Computed values

According to rev-vdW-DF2, atomic I adsorbed on N/Ti-terminated TiN(100) has a minimum bond length from adsorbed-species iodine to surface titanium of 2.79 Å.
According to PBEsol ΔSCF on HSE06 geometries, an O atom (bonded to 1 H at 0.99 Å, 1 Ga at 2.08 Å, 1 In at 2.27 Å and 1 Hf at 2.33 Å; bonded to the added H; 2.0 Å into the amorphous In3GaZn2O8 from the interface) at N on O's site with added H (charge +3; spin moment 1 μB; 1.8 Å into the amorphous In3GaZn2O8 from the interface) in a stack of amorphous HfO2 on amorphous In3GaZn2O8 (remark: atoms' shifts narrowly missed their lab check; one small model of the interface; the mean of any spin-split line; includes a wider rearrangement of the stack; atoms move off their sites; a lower structure may be missing) has an O 1s chemical shift from the average binding energy in the bulk-like region of the amorphous In3GaZn2O8 in the absence of the defect of 1.83 eV.
At the BEEF-vdW on rev-vdW-DF2 geometries level, an ordered monolayer of the silanetriol C11H24O3Si (O-H* + R-Si(OH)3 → O-Si(OH)2R* + H2O, R = undec-10-enyl) on hydroxylated α-quartz SiO2(0001) (9.7 geminal silanols/nm²) (remark: not checked against measurements; the silanes aren't cross-linked; a small difference, which magnifies errors; at one density or more, includes a rearrangement of the surface) shows an energy change per molecule added on taking the packing density from 3.25 to 4.87 per nm² (negative if energy is released) of -0.3 eV.
At the LAK + defect scattering theory level, Cl substituting for Au in an off-center position in AlAu (No. 11) (the 2e Au site whose nearest neighbor is Al at 2.61 Å, cell with β = 92°) (remark: not checked against measurements) shows an isotropic average of the dilute-limit defect resistivity per at.% of 22.6 μΩ cm per at.%.
At the r2SCAN+rVV10 level, a free-standing Hf0.5Zr0.5O2 slab (parent phase: polar orthorhombic Pca21, orientation: (011), cation layers: 8) (polar axis c, Hf and Zr in alternate planes, with 3 HF taken up on each face per 37 Å² cell) (remark: not checked against measurements; includes the effect of the field from its faces' net charge) shows a slab energy in excess of the bulk crystal and free HF at 0 K, divided by the total area of both surfaces of -0.678 J/m^2 and a ΔE vs. bulk m-phase (P21/c) and free HF at 0 K of -159.5 meV per cation.
At the transition-state theory with Eckart tunneling on PBE0-D3(BJ)//ωB97X-D3(BJ) level, the protonolysis reaction NbBr5(g) + N2H4(g) → Nb(NH2NH)Br4(g) + HBr(g) (remark: the same calculation in ωB97M-V missed its lab check on rates; overstated, as the saddle lies below the reactants) shows a log10 of the high-pressure-limit rate constant (cm³ molecule⁻¹ s⁻¹) at 100 °C of -10.5, a log10 of the high-pressure-limit rate constant (cm³ molecule⁻¹ s⁻¹) at 200 °C of -11.6, a log10 of the high-pressure-limit rate constant (cm³ molecule⁻¹ s⁻¹) at 300 °C of -12.3 and a log10 of the high-pressure-limit rate constant (cm³ molecule⁻¹ s⁻¹) at 400 °C of -12.7.
At the HSE06 level, a P interstitial defect in gamma-InSe (remark: a lower state may be missing; unreliable, as a larger cell changes the relaxation energy greatly; this method missed its lab check on levels) shows a reorganisation energy λ for hole capture by a centre of charge -1 of 0.31 eV and an average phonon energy for hole capture in charge state -1 of 16 meV.
According to LAK on r2SCAN geometries, an O atom (bonded to 3 Ga; 3.06 Å from the defect) at an O vacancy holding one H (charge +1; as H on metal; the missing O was bonded to 3 Ga; nearest metals Ga at 1.9 Å, Ga at 2.1 Å, Ga at 2.3 Å, In at 3.0 Å and Ga at 3.4 Å) in amorphous In-Ga oxide (In:Ga = 1:5) (remark: such values missed their lab check; a learned potential made the glass) has a ¹⁷O C_Q of 7.05 MHz.
According to PBE0-D3(BJ), the gas-phase reaction CHCl3 → CHCl2 + Cl has a C-Cl bond distance to the departing ligand in the reactant complex of 1.759 Å, a total Mayer-Wiberg bond order to the leaving ligand of 1.00, a relaxed force constant of the cleaved bond, before cleavage of 286 N/m, a Bader charge of the leaving ligand in the reactant of -0.17 e and an electronic dissociation energy to frozen fragments of 339 kJ mol⁻¹.
According to transition-state theory on r2SCAN+rVV10, HfCl4 adsorbed on a full inhibitor layer of 2,2,6,6-tetramethyl-3,5-heptanedione (enol) (bound by Hthd + OH* → C11H19O2* + H2O; 1.7 per nm²) on amorphous HfO2 film surface with an areal OH density of 6.7/nm² (1.19 nm² cell) (remark: not checked against measurements; one patch of a glass that a learned potential made; with estimated vibrations) has a log10 of the first-order rate constant for molecular desorption in s⁻¹ at 150 °C of 12.6.
According to one-shot HSE06 on r2SCAN+rVV10 orbitals and geometries, an isolated slab of 5 cation layers cleaved from bulk rutile GeO2 (P42/mnm) along the (100) plane (bare) (remark: this method missed its lab check; the k-mesh can miss a band edge) has an ionization energy from the bulk VBM averaged over both surfaces of 9.54 eV.
At the r2SCAN level, V_O with 2 added F near the a-Al2O3/a-InGaZn4O7 interface (2.2 Å into the amorphous InGaZn4O7 from interface 1) (remark: one site in one model; a lower structure may be missing; not checked against measurements) shows an energy required to remove 2 F as free atoms, with EF at the VBM of amorphous InGaZn4O7 of 7.53 eV and a binding energy of 2 F relative to free atoms (positive = bound), with the Fermi level at midgap of amorphous InGaZn4O7 of 8.85 eV.